DFT results

| compound | symmetry | functional | result |
|---|---|---|---|
| Hf2GeSiO8 | I-4 | MACE-MPA-0 (machine-learned potential) | polycrystalline shear modulus in the Voigt-Reuss-Hill approximation 96.48 GPa; E_VRH 253.0 GPa; single-crystal elastic constant C11 411.3 GPa; single-crystal elastic constant C12 168.2 GPa; single-crystal elastic constant C13 140.2 GPa; single-crystal elastic constant C33 312.1 GPa |
| Ga3AlP3Sb | Amm2 | PBE | polycrystalline shear modulus in the Voigt-Reuss-Hill approximation 41.52 GPa; E_VRH 102.7 GPa; Voigt-Reuss-Hill Poisson ratio ν_VRH 0.237; calculated Vickers hardness (empirical relation) 6.269 GPa; aggregate compressional wave velocity V_P 5.447 km/s; speed of sound (shear waves, polycrystal) 3.199 km/s |
| In6NSb5 | P-4m2 | PET-OMat-S (machine-learned potential) | polycrystalline shear modulus in the Voigt-Reuss-Hill approximation 18.52 GPa; E_VRH 48.44 GPa; single-crystal elastic constant C11 69.80 GPa; single-crystal elastic constant C12 24.65 GPa; single-crystal elastic constant C13 33.56 GPa; single-crystal elastic constant C33 55.38 GPa |
| ZrAlC2 | P4/mmm | PET-OMat-S (machine-learned potential) | polycrystalline shear modulus in the Voigt-Reuss-Hill approximation 108.3 GPa; E_VRH 271.0 GPa; single-crystal elastic constant C11 374.6 GPa; single-crystal elastic constant C12 90.69 GPa; single-crystal elastic constant C13 101.5 GPa; single-crystal elastic constant C33 304.2 GPa |
| W5SnSi9 | Fmm2 | PET-OMat-S (machine-learned potential) | polycrystalline shear modulus in the Voigt-Reuss-Hill approximation 142.9 GPa; E_VRH 347.1 GPa |
| Mg2ZrTiO6 | P4/mmm | PBEsol | polycrystalline shear modulus in the Voigt-Reuss-Hill approximation 78.43 GPa; E_VRH 205.3 GPa; single-crystal elastic constant C11 281.0 GPa; single-crystal elastic constant C12 169.6 GPa; single-crystal elastic constant C13 90.13 GPa |
| VSiC2 | P3m1 | PET-OMat-S (machine-learned potential) | polycrystalline shear modulus in the Voigt-Reuss-Hill approximation 77.51 GPa; E_VRH 205.4 GPa; single-crystal elastic constant C11 344.4 GPa; single-crystal elastic constant C12 116.1 GPa; single-crystal elastic constant C13 118.5 GPa; single-crystal elastic constant C33 366.5 GPa |
| PtAuSn6Bi2 | C2 | MACE-MPA-0 (machine-learned potential) | polycrystalline shear modulus in the Voigt-Reuss-Hill approximation 11.65 GPa; E_VRH 32.42 GPa; Voigt-Reuss-Hill Poisson ratio ν_VRH 0.392; aggregate compressional wave velocity V_P 2.622 km/s; speed of sound (shear waves, polycrystal) 1.107 km/s; Debye temperature from elastic wave velocities 124.8 K |
| AgSbS2 | R3m | PET-OMat-S (machine-learned potential) | polycrystalline shear modulus in the Voigt-Reuss-Hill approximation 9.99 GPa; E_VRH 28.23 GPa; single-crystal elastic constant C11 70.49 GPa; single-crystal elastic constant C12 33.73 GPa; single-crystal elastic constant C13 46.49 GPa; single-crystal elastic constant C33 118.8 GPa |
| CdZnBr2I2 | Pmm2 | PBE+D3(BJ) | polycrystalline shear modulus in the Voigt-Reuss-Hill approximation 6.91 GPa; E_VRH 17.98 GPa; Voigt-Reuss-Hill Poisson ratio ν_VRH 0.302 |
| TiNbCo6 | P4/mmm | SevenNet-0 (machine-learned potential) | polycrystalline shear modulus in the Voigt-Reuss-Hill approximation 56.97 GPa; E_VRH 155.4 GPa; single-crystal elastic constant C11 233.5 GPa; single-crystal elastic constant C12 174.1 GPa; single-crystal elastic constant C13 168.2 GPa; single-crystal elastic constant C33 224.0 GPa |
| TlGaSSe | R3m | PBE | polycrystalline shear modulus in the Voigt-Reuss-Hill approximation 20.65 GPa; E_VRH 53.95 GPa; single-crystal elastic constant C11 74.65 GPa; single-crystal elastic constant C12 40.25 GPa; single-crystal elastic constant C13 27.93 GPa; single-crystal elastic constant C33 76.44 GPa |